r²SCAN gives the Si_N defect in actinium nitride (AcN) [P63mc] (dopant: Si, 5.56%) a lattice parameter along the a axis of 4.312 Å, a unit cell dimension c of 6.353 Å, an average bond length at the dopant site (4 nearest neighbors) of 2.947 Å and an atomic volume change ΔΩ/Ω0 of 2.505 %.